Si vacancy near the interface of nitrided SiO₂ on the polar faces of 4H-SiC, 1.3 Å into the 4H-SiC from interface 2, the C face, (000-1), of 4H-SiC against nitrided SiO2, at a site bonded to 2 C + 2 N by DFT-HSE06 (remark: one site in one model; this method missed its lab check) => isotropic C-13 hyperfine coupling of the atom with the most spin (charge state -3) 163.8 MHz